Simulation summary

Calculations on the N-N pair (N_i–N_i) in diamond cubic elemental silicon (charge 0, C2h symmetry, local vibrational mode: the highest of 8, shared by the defect's N and N) with r2SCAN meta-GGA yield an isotope shift of the harmonic wavenumber (¹⁵N in place of ¹⁴N at both of the defect's N) of -32.5 cm-1.
With r2SCAN meta-GGA, we obtain for the B-vacancy pair (B_Si–V_O) in low quartz (silicon dioxide) (charge 0, C1 symmetry, local vibrational mode: the 3rd highest of 4, in a phonon gap) (remark: its lab check passed, but had no case like this) an isotope shift of the harmonic wavenumber (¹⁰B in place of ¹¹B at the defect's B) of 7.2 cm-1.
Calculations on the B-Cl pair (B_C–Cl_C) in 4H-carborundum (4H polytype, charge 0, C1 symmetry, local vibrational mode: the only one, mainly a stretch of Si-B) with r2SCAN meta-GGA (remark: may lie within the host's longitudinal optical band) yield an isotope shift of the harmonic wavenumber (¹⁰B in place of ¹¹B at the defect's B) of 33.5 cm-1 and an isotope shift of the harmonic wavenumber (³⁰Si in place of ²⁸Si at a Si 1.85 Å from the defect's B) of -4.1 cm-1.
Calculations on interstitial C in monoclinic HfO2 (P21/c) (charge +2, C1 symmetry, local vibrational mode: the highest of 3) with r2SCAN meta-GGA (remark: its lab check passed, but had no case like this) yield an isotope shift of the harmonic wavenumber (¹³C in place of ¹²C at the defect's C) of -31.3 cm-1 and an isotope shift of the harmonic wavenumber (¹⁸O in place of ¹⁶O at an O 1.31 Å from the defect's C) of -18.8 cm-1.